When GdO (F-43m) is calculated with r²SCAN, the largest atomic moment is 7.01 μB, the magnetisation is 0.00 T and the lead of parallel spins over the best other order is -9 meV per magnetic atom.
We ran r2SCAN+rVV10 on Ge₃MoP₅ (P1̄, no. 2) and found that its volume is 18 Å³ per atom.
When ZnAl2Si2 (P-3m1) is calculated with r²SCAN, the density is 3.26 g/cm³, the energy above competing phases is 199 meV/atom, the cohesive energy is 3.40 eV/atom and the states at Fermi level is 0.22 per eV per atom.
When BaIn2ZrSe6 (R-3m) is calculated with r²SCAN, the density is 5.45 g/cm³, the energy above competing phases is 176 meV/atom and the cohesive energy is 3.95 eV/atom.
We ran r²SCAN on B₂Ti₃Y₂ (P6₃/mmc, no. 194) and found that its formation energy is -0.2 eV per atom.
We ran r2SCAN+U on FeO₂Tl (R3̄c, no. 167) and found that its density is 7.52 g/cm³ and its energy above competing phases is -19 meV/atom.
We ran r2SCAN+rVV10 on Bi₂Rh (P1̄, no. 2) and found that its density is 11.34 g/cm³, its energy above competing phases is 20 meV/atom, its cohesive energy is 3.85 eV/atom and its states at Fermi level is 0.18 per eV per atom. As measured, Bi2Rh (α, P21/c) has a density of 11.94 g/cm³ (X-ray).
We ran r2SCAN+rVV10 on B₄Cs₂Pb₅Se₁₂ (P1, no. 1) and found that its volume is 31 Å³ per atom.